{"formula": "La2BePdO6", "sg": "#148", "xc": "r2SCAN meta-GGA", "magnetic moment [Bohr magnetons per atom]": 0.0}
{"formula": "NaBiF4", "sg": "#123", "xc": "DFT (PBE)", "magnetic moment [Bohr magnetons per atom]": 0.0}
{"formula": "KMo2ReTe3", "sg": "#11", "xc": "r2SCAN+rVV10", "V/N [Å3/atom]": 26}
{"formula": "Ga2Te3", "sg": "#9", "xc": "r2SCAN+rVV10", "density [g/cm^3]": 5.56, "energy relative to competing phases [meV per atom]": -4, "cohesive energy [eV/atom]": 3.10, "experiment": "Ga2Te3 (F-43m): cohesive energy = 3.04 eV per atom (heats of formation); Ga2Te3 (sphalerite, F-43m): density = 5.75 g/cm³"}
{"formula": "HgAlS2", "sg": "#38", "xc": "r2SCAN meta-GGA", "high-frequency dielectric constant": 6.12}
{"formula": "PbLuCuS3", "sg": "#63", "xc": "DD-r2SCANH with spin-orbit coupling", "calculated E_g [eV]": 2.0}
{"formula": "BiAsO4", "sg": "#141", "xc": "r2SCAN meta-GGA", "remark": "without LO-TO splitting", "highest Γ-point phonon frequency [1/cm]": 842}
{"formula": "Rb2SnO3", "sg": "Cmc21", "xc": "optB86b-vdW", "density [g/cm^3]": 4.88, "energy relative to competing phases [meV per atom]": -43}
{"formula": "IrSiAs3", "sg": "#4", "xc": "r2SCAN meta-GGA", "magnetic moment [Bohr magnetons per atom]": 0.0}
{"formula": "PdAu2O4", "sg": "#83", "case": "temperature: 300", "xc": "Boltzmann equation in PET-OMAD, on a structure that the potential relaxed and DFT didn't", "average κ_L at 300 K (MLIP, BTE) [W m-1 K-1]": 65.24, "lattice thermal conductivity along the most conductive direction at 300 K from the Boltzmann transport equation with a machine-learned potential [W m-1 K-1]": 141.44, "Boltzmann-transport lattice thermal conductivity κ_l along the poorest-conducting direction at 300 K from a machine-learned force field [W m-1 K-1]": 27.13, "κ_ph anisotropy ratio (max/min, 300 K, MLFF + BTE)": 5.21, "Tr(κ_L)/3 of the isotope-pure crystal at 300 K from the phonon Boltzmann equation with an ML interatomic potential [W m-1 K-1]": 66.89, "mean ratio of phonon linewidth to phonon frequency at 300 K from the Boltzmann equation with MLIP force constants [%]": 0.4}
{"formula": "Hf3N2Cl2", "sg": "#160", "xc": "r2SCAN+rVV10", "bandwidth of hyperbolic dispersion [eV]": 0.23, "CIE 1976 a,b chroma": 14, "L*": 84, "a* value": -7, "b* component in CIE L*a*b* color space": 11, "minimum plasma energy over polarizations [eV]": 0.78}
{"formula": "ZrSnTe4", "sg": "Cmc21", "xc": "r2SCAN meta-GGA", "high-frequency dielectric constant": 12.71}
{"formula": "SrLu2Po4", "sg": "#10", "xc": "r2SCAN+rVV10", "V/N [Å3/atom]": 37}
{"formula": "Tl7Se8", "sg": "#225", "xc": "r2SCAN meta-GGA", "magnetic moment [Bohr magnetons per atom]": 0.0}
{"formula": "Cs2AgInCl6 double perovskite", "xc": "HSE06 hybrid DFT", "calculated E_g [eV]": 2.4}
{"formula": "IrBe3", "sg": "#139", "xc": "r2SCAN meta-GGA", "V/N [Å3/atom]": 10}